DFT results

| Crystal | Symmetry | Functional | Electronic density of states near the Fermi level (within about 0.4 eV) [states/eV per atom] |
|---|---|---|---|
| Ti6CO2 | No. 162 | r²SCAN | 0.745 |
| InTi4N2S | No. 187 | HSE | 0.394 |